Computed values

- Cd1 F2 I2 K2 (I4/mmm): HSE06 calculated bandgap 3.70 eV
- B1 Mg3 N3 (P63/mmc): HSE06 calculated bandgap 2.54 eV